Computed values

Ta substituting for Ti at the (011) twin boundary in C54 TiSi2, 0.88 at./nm² of solute, a < b < c | RPBE (remark: not checked against measurements; the solute's site lies off the boundary plane) | segregation energy from the same sort of site in bulk TiSi2 (negative if bound) (most stable site): 0.06 eV
SiH2* dissociation to SiH* and H* on NiSi(010) with mixed Ni/Si termination (indexed with b < a < c) | r2SCAN+rVV10//rev-vdW-DF2 (remark: the same calculation in rev-vdW-DF2 missed its lab check; the saddle has no imaginary mode on a rigid slab) | activation barrier from the adsorbed reactant: 0.18 eV
vacant O site near the interface of (001)-oriented monoclinic HfO2 on amorphous SiO2, depth 2.5 Å into m-HfO2 measured from interface 1, 4 Hf neighbours | r²SCAN (remark: one site in one model; the same calculation in HSE06 missed its lab check) | effective correlation energy U (charge +1): -0.06 eV | effective correlation energy U (charge 0): 1.51 eV | effective correlation energy U (charge -1): 0.43 eV
gas-phase dissociative electron attachment e⁻ + Zr(OMe)4(OH2) → Zr(OMe)3(OH2) + OCH3⁻ | ωB97M-V//ωB97X-D3(BJ) (remark: not checked against measurements) | thermochemical threshold energy at 0 K: 3.37 eV
gaseous GeClBr2, name: dibromochlorogermyl radical | ωB97X-D3(BJ) | Hirshfeld charge on the Ge atom: 0.33 e | Hirshfeld charge on the Cl atom: -0.13 e | Hirshfeld charge on each Br atom: -0.10 e | Hirshfeld spin population on the Ge atom: 0.55 | Hirshfeld spin population on the Cl atom: 0.12 | Hirshfeld spin population on each Br atom: 0.16
the gas-phase ligand exchange ZrF4 + AlH(CH3)2 → ZrHF3 + Al(CH3)2F | collision-limit rate theory on ωB97M-V//ωB97X-D3(BJ) (remark: not checked against measurements; no saddle was found, and the real rate may be far lower; the pair may be trapped as a complex) | log10 of an upper bound on the reaction probability per collision (100 °C, high-pressure limit): -2.4 | log10 of an upper bound on the reaction probability per collision (200 °C, high-pressure limit): -1.7 | log10 of an upper bound on the reaction probability per collision (300 °C, high-pressure limit): -1.3 | log10 of an upper bound on the reaction probability per collision (400 °C, high-pressure limit): -1.1
CH3NH* → CH3* + NH* on Mo(111) | rev-vdW-DF2 | C-N distance in the transition state (breaking bond): 2.02 Å | magnitude of the transition state's imaginary frequency (rigid slab): 504 cm-1 | net Bader charge on the adsorbate in the transition state: -0.85 e | zero-point correction to the forward barrier: -0.16 eV
wurtzite ZnO alloyed with Mg at 33.3% of the cation sites, (0001)-oriented film at -3% biaxial strain, single Zn32Mg16O48 special quasirandom structure | r2SCAN+rVV10 (remark: not checked against measurements) | electromechanical coupling kt²: 5.7 %
one Ni atom on suspended single-layer 1H-MoS2 with two vertically aligned S vacancies, one per face | rev-vdW-DF2 on r2SCAN+rVV10 geometries (remark: the same calculation in r2SCAN+rVV10 missed its lab check; the top is a crossing of two electronic states) | energy relative to the free atom (at the transition state for passing through): -1.98 eV | energy relative to an adatom on the pristine sheet (at the transition state for passing through): 1.44 eV
one adsorbed ruthenium atom at a step with a triangular microfacet (B type) on the (111) surface of iridium | transition-state theory on PBEsol with r2SCAN+rVV10's prefactor (remark: the same calculation in r2SCAN+rVV10 missed its lab check on barriers; functionals disagree on its spin) | rate per path of hopping along the step's foot (25 °C): 0.23 s⁻¹ | rate per path of hopping along the step's foot (100 °C): 91 s⁻¹ | rate per path of hopping along the step's foot (250 °C): 85000 s⁻¹ | rate per path of hopping along the step's foot (400 °C): 3.7e+06 s⁻¹
α-cristobalite SiO2 cut along the (101) plane and hydroxylated to 4.9 Q³ Si–OH groups per nm², etch step (*O)3SiBr + HF(g) → (*O)2SiBrF + *OH (HF breaking the Si-O back bond), 1.63 nm² surface cell | transition-state theory on HSE06-D3(BJ)//r2SCAN+rVV10 (remark: r2SCAN+rVV10 missed its lab check on barriers) | log10 of the rate of crossing the barrier in s⁻¹ (from the gas at 1 Torr, per free site, 25 °C): -15.4 | log10 of the rate of crossing the barrier in s⁻¹ (from the gas at 1 Torr, per free site, 250 °C): -7.9 | log10 of the rate of crossing the barrier in s⁻¹ (from the gas at 1 Torr, per free site, 600 °C): -3.8 | log10 of the rate constant of crossing the barrier in s⁻¹ (from the adsorbed state, 25 °C): -14.4 | log10 of the rate constant of crossing the barrier in s⁻¹ (from the adsorbed state, 250 °C): -3.0 | log10 of the rate constant of crossing the barrier in s⁻¹ (from the adsorbed state, 600 °C): 3.1
the reaction acac* + H2O* → Hacac* + OH* on Rh(211), Hacac: acetylacetone (enol), acac: acetylacetonate | optB88-vdW//rev-vdW-DF2 (remark: not checked against measurements) | reaction energy (each species adsorbed separately): -0.21 eV